Calculated properties

[DFT (PBEsol)] B4 Mn1 W2 in Immm: shear modulus = 173 GPa, Young's modulus = 440 GPa
[r2SCAN+rVV10] Hf1 Nb2 O7 in I4mm: net moment = 0.00 μB/atom